Computed values

CuTaF<sub>8</sub> (space group P2<sub>1</sub>/c, no. 14) | r2SCAN+rVV10 | net magnetization 0.0 μ_B/atom
CuReN2 (space group P63/mmc), (10-10) surface | DFT-r2SCAN | surface energy γ 2.6 J/m2